At the HISS level, interstitial O in amorphous InGaZnO4 (cooled at 270 K/ps) (at a site where it rests at charge 0 as a peroxide ion, with O bonded to Ga at 1.95 Å, Zn at 2.02 Å, and O bonded to Zn at 1.95 Å, In at 2.15 Å) (remark: a learned potential made the glass; not checked against measurements, and a related check on crystals missed; a single hole may be bound too weakly; one site in one model) shows an effective electron–electron correlation energy U of -0.76 eV. According to RPBE//rev-vdW-DF2, the reaction SiH(CH3)3* → Si(CH3)3* + H* on Ir(111) precovered with 11.6 F per nm² (1.03 nm² cell) (remark: an adsorbed state may be short-lived) has an E$_{TS}$ − E$_{IS}$, with the adsorbed reactant as initial state of 0.93 eV. According to HSE06, Li$_{i}$ in monoclinic hafnium oxide (overall spin moment 0 μB when the defect charge is +1, 1 μB when it is 0) (remark: one charge is never the lowest (negative U); from an extrapolated curve; such values missed their lab check) has a structural relaxation energy of the q = 0 state from the atomic positions of the q = +1 state of 0.77 eV and a dimensionless Huang–Rhys coupling constant S for the defect relaxing in charge state 0 from its charge +1 geometry of 20. At the PBEsol + defect scattering theory level, Nb$_{Si}$ in cobalt monosilicide (P2$_{1}$3) (remark: not checked against measurements; only the initial slope, as a whole at.% may add far less; may not be converged with the cell's size) shows a Δρ$_{0}$/c in the dilute limit of 80.4 μΩ cm per at.%. At the DD-RSH-CAM level, Cl$_{Se}$ in arsenic triselenide (C2/m) (Wyckoff position 4i, 3-fold coordinated by As, average bond length 2.62 Å) (remark: this method missed its lab check) shows a transition level ε(+/−) measured from the VBM of 0.76 eV and a transition level ε(+/−) measured down from the CBM of 0.18 eV. At the CCSD(T)//PBE0-D3(BJ) level, the gas-phase reaction BMe2(OEt) → BHMe2 + MeCHO (remark: not checked against measurements) shows a one-step activation enthalpy at 298 K of 224.2 kJ mol⁻¹. At the HSE06 level, the Ga$_{Si}$–B$_{Si}$ complex in α-quartz silica (P3$_{2}$21) (charge -1, spin 1/2, about C1 symmetry, nucleus: O with 1 B at 1.44 Å and 1 Si at 1.60 Å, 2.31 Å from the atom with the most spin) shows an atomic p spin population ρ$_{p}$ (PAW sphere) of 0.057 electrons. At the LAK ΔSCF on r2SCAN geometries level, an O atom (bonded to 1 Ti at 1.93 Å and 2 Hf at 2.04 to 2.08 Å; 2.1 Å into the monoclinic HfO2(010) from the electrode's outer plane) in a stack of (010)-oriented monoclinic HfO$_{2}$ between two (001)-oriented TiN electrodes with O added at an areal density of 7.5 nm⁻² (remark: atoms' shifts narrowly missed their lab check; one small model of the interface; the shift's zero is unsure by a few tenths of an eV) shows an oxygen 1s binding energy minus its average over the monoclinic HfO$_{2}$(010) region 3 to 5.5 Å away from the metal of -0.72 eV. At the transition-state theory on r2SCAN+rVV10 level, the etch step (*Ge)2(*GeH)GeF + HCl(g) → (*Ge)2GeClF + *GeH2 (HCl breaking the Ge-Ge dimer bond) on dimerized Ge(100)-(2×1) with one terminal Ge-H bond per dimer atom (1.28 nm² surface cell) (remark: this method missed its lab check on barriers) shows a log10 of the reaction rate per free site in s⁻¹ from the gas phase at 1 Torr and 25 °C of -13.7, a log10 of the reaction rate per free site in s⁻¹ from the gas phase at 1 Torr and 250 °C of -6.4, a log10 of the reaction rate per free site in s⁻¹ from the gas phase at 1 Torr and 600 °C of -2.3, a decadic logarithm of the barrier-crossing rate constant in s⁻¹ from the adsorbed state at 25 °C of -9.9, a decadic logarithm of the barrier-crossing rate constant in s⁻¹ from the adsorbed state at 250 °C of -0.2 and a decadic logarithm of the barrier-crossing rate constant in s⁻¹ from the adsorbed state at 600 °C of 4.9. At the optB88-vdW//rev-vdW-DF2 level, AlF$_{2}$I* → AlFI* + F* on the Al-terminated Al$_{3}$Ta(110) surface (remark: this method puts whole depositions too far uphill) shows a reaction energy with each species adsorbed separately of 0.79 eV. At the TASK on r2SCAN geometries level, SiGe (space group F-43m) doped with 3.7×10²⁰ cm⁻³ In occupying 1.56% of the Ge sublattice (non-SOC calculation, ordered alloy host at its undoped r2SCAN lattice constants, periodic neutral impurity array) (remark: the same calculation in HSE06 missed its lab check) shows a calculated doping-induced change in the separation of the host-like conduction and valence band edges of -0.089 eV. At the transition-state theory on rev-vdW-DF2//r2SCAN+rVV10 level, the reaction O-H* + HfCp2Cl2 → O-Hf(C5H5)2Cl* + HCl (HfCp2Cl2 = dichlorobis(cyclopentadienyl)hafnium) on TiN(111) terminated by a full O overlayer where the next N plane would sit, with one H per three O (A = 0.93 nm², P = 10 Pa) (remark: this method missed its lab check on sticking probabilities; a lower path may exist) shows an Arrhenius E$_{a}$ of the reaction from the adsorbed state at 250 °C of 1.42 eV, a log k (base 10, k in s⁻¹) for the surface reaction from the adsorbed state at 250 °C of -2.4, a log10 of the backward rate constant (s⁻¹) at 250 °C of 8.5 and a log10 of the fraction of impinging molecules that react at 250 °C of -12.3.